## RhMg3Ca2 [R-3m]
r²SCAN results
bulk elastic modulus: 46 GPa

## SnPd3Sr4 [Pmm2]
r²SCAN results
bulk elastic modulus: 37 GPa